Computed values

formula & space group & system & theory & remark & result \\
\hline
vanadium on Hf's site beside a vacancy of S in free-standing monolayer 1T-HfS2 & - & - & rev-vdW-DF2 & not checked against measurements & binding energy of the complex (isolated defects minus complex) for neutral pair from neutral constituents 1.32 eV \\
h-BN (monolayer, freestanding) with C_B and an adjacent H adatom & - & - & HSE & not checked against measurements & binding energy of the complex (isolated defects minus complex) for neutral pair from neutral constituents 3.59 eV \\
C on Se's site beside a vacancy of Se in the same plane in free-standing monolayer 2H-WSe2 & - & - & r²SCAN+rVV10 & not checked against measurements & binding energy of the complex (isolated defects minus complex) for neutral pair from neutral constituents -0.03 eV \\
V_S+V_S pair on adjacent sites of one surface sublayer in unsupported monolayer 1T-SnS2 & - & - & rev-vdW-DF2 & the same atoms are lower as another defect; not checked against measurements & binding energy of the complex (isolated defects minus complex) for neutral pair from neutral constituents 0.51 eV \\
complex of Re_Mo and a nearby H adatom in unsupported monolayer 2H-MoSe2 & - & - & HSE & the same atoms are lower as another defect; not checked against measurements & binding energy of the complex (isolated defects minus complex) for neutral pair from neutral constituents 0.70 eV \\
tetragonal LaSi2 & I4_1/amd & V_La-V_Si divacancy & r²SCAN & not checked against measurements & binding energy of the complex (isolated defects minus complex) for Si vacancy and La vacancy 0.00 eV \\
W on Mo's site beside a vacancy of Te in free-standing monolayer 2H-MoTe2 & - & - & HSE & not checked against measurements & binding energy of the complex (isolated defects minus complex) for neutral pair from neutral constituents 0.05 eV \\
cubic LiAl & Fd-3m & lithium-on-aluminum-site plus aluminum monovacancy pair & GGA-PBEsol & not checked against measurements; its lowest form is Li vacancy plus 2 × Li on Al's site & binding energy of the complex (isolated defects minus complex) for Li vacancy and 2 × Li on Al's site -0.33 eV \\